DFT results

Q: What does optB88-vdW//rev-vdW-DF2 give for the reaction HBr* → Br* + H* on Si-terminated Mo3Si(110) (remark: the same calculation in rev-vdW-DF2 missed its lab check)?
A: The forward barrier E_a,fwd, referenced to the adsorbed reactant is 0.03 eV and the transition-state energy relative to the gas-phase reactant is -0.35 eV.

Task: estimate the RPBE//rev-vdW-DF2 result for the decomposition of chemisorbed or physisorbed HN(CH3)2 to surface-bound N(CH3)2 and H on Al/Ni-terminated NiAl(110).
Answer: forward barrier E_a,fwd, referenced to the adsorbed reactant 1.17 eV and transition-state energy relative to the gas-phase reactant 0.78 eV

Task: estimate the r2SCAN+rVV10//rev-vdW-DF2 result for the reaction Ru(C2H5)Cp(CO)* → Ru(C2H5)(CO)* + (Cp)* on Ru(0001) (remark: the same calculation in rev-vdW-DF2 missed its lab check; DFT didn't follow the whole path).
Answer: forward barrier E_a,fwd, referenced to the adsorbed reactant 0.64 eV

Task: estimate the optB88-vdW//rev-vdW-DF2 result for F atom transfer from adsorbed SiClF3 to the Si-terminated C54-TiSi2(111) surface, leaving SiClF2* (remark: the same calculation in rev-vdW-DF2 missed its lab check; DFT didn't follow the whole path).
Answer: forward barrier E_a,fwd, referenced to the adsorbed reactant 0.80 eV and transition-state energy relative to the gas-phase reactant 0.46 eV

Task: estimate the optB88-vdW//rev-vdW-DF2 result for the reaction Al(N(CH3)2)(iPr-amd)* → Al(N(CH3)2)* + iPr-amd* on Al-terminated θ-CuAl2(001) (iPr-amd: N,N'-diisopropylacetamidinate) (remark: the same calculation in rev-vdW-DF2 missed its lab check; the surface itself rearranges; only an estimate, as no saddle converged).
Answer: forward barrier E_a,fwd, referenced to the adsorbed reactant 1.16 eV

Task: estimate the RPBE//rev-vdW-DF2 result for the elementary step BHOH* + * → BOH* + H* on Mo(110).
Answer: forward barrier E_a,fwd, referenced to the adsorbed reactant 0.14 eV

Q: What does RPBE//rev-vdW-DF2 give for cyclo[CH(SiCl3)CHCHCHCH]* ⟶ (Cp)* + SiCl3* on CoSi2(110) with mixed Co/Si termination?
A: The forward barrier E_a,fwd, referenced to the adsorbed reactant is 1.79 eV and the transition-state energy relative to the gas-phase reactant is 1.80 eV.

Q: What does RPBE//rev-vdW-DF2 give for the elementary step CHCHCHCHCHO* + * → CHCHCHCCHO* + H* on Ir(111)?
A: The forward barrier E_a,fwd, referenced to the adsorbed reactant is 0.54 eV.

Q: What does optB88-vdW//rev-vdW-DF2 give for SiIN(C(CH3)(NCH3))(CH3)* → SiN(C(CH3)(NCH3))(CH3)* + I* on the Ni/Si-terminated NiSi(111) surface (remark: the same calculation in rev-vdW-DF2 missed its lab check; the surface itself rearranges)?
A: The forward barrier E_a,fwd, referenced to the adsorbed reactant is 0.21 eV.

Task: estimate the RPBE//rev-vdW-DF2 result for the reaction Ni(CO)4* → Ni(CO)3* + CO* on Si-terminated NiSi2(111) (remark: the reactant is unbound in this method, so this means little).
Answer: forward barrier E_a,fwd, referenced to the adsorbed reactant 0.98 eV

Task: estimate the r2SCAN+rVV10//rev-vdW-DF2 result for cleavage of hydrogen from surface-bound CHC, with C2 and H both staying adsorbed, on Al3Ti(110) terminated by aluminum (remark: the same calculation in rev-vdW-DF2 missed its lab check).
Answer: forward barrier E_a,fwd, referenced to the adsorbed reactant 1.21 eV

Q: What does rev-vdW-DF2 give for cleavage of chlorine from surface-bound RuCl3, with RuCl2 and Cl both staying adsorbed, on RuAl(100) terminated by aluminum (remark: this method missed its lab check; a bond is so stretched that an adsorbate may be little more than its pieces)?
A: The forward barrier E_a,fwd, referenced to the adsorbed reactant is 0.01 eV.

Q: What does rev-vdW-DF2 give for the reaction SiI3OC(CH3)(CHC(CH3)(O))* → acac* + SiI3* on Si-terminated MnP-type RhSi(011) (axes b < a < c) (acac: acetylacetonate) (remark: this method missed its lab check; a lower, chelated state may have been missed; only an estimate, as no saddle converged; a reactant or product has no intact minimum; further bonds break past the saddle)?
A: The forward barrier E_a,fwd, referenced to the adsorbed reactant is 0.65 eV.

Task: estimate the optB88-vdW//rev-vdW-DF2 result for the reaction Ti(N(CH3)2)3(NH2)(Cp)* → Ti(HN(CH3)2)(N(CH3)2)2Cp(NH)* on N/Ti-terminated TiN(100) (remark: the same calculation in rev-vdW-DF2 missed its lab check; further bonds break past the saddle).
Answer: forward barrier E_a,fwd, referenced to the adsorbed reactant 1.33 eV

Task: estimate the rev-vdW-DF2 result for the reaction CO* → C* + O* on Al/Ir-terminated IrAl(110) (remark: this method missed its lab check).
Answer: forward barrier E_a,fwd, referenced to the adsorbed reactant 2.81 eV and transition-state energy relative to the gas-phase reactant 0.62 eV

Q: What does optB88-vdW//rev-vdW-DF2 give for MoO(NH)Cl3* → MoO(NH)Cl2* + Cl* on the Mo/N-terminated β-Mo2N(001) surface (remark: the same calculation in rev-vdW-DF2 missed its lab check)?
A: The forward barrier E_a,fwd, referenced to the adsorbed reactant is 0.06 eV.